{"compound": "Ba2EuSbO6", "space_group": "Fm-3m", "method": "r2SCANh", "Eu spin magnetic moment m_s [μB]": 5.89}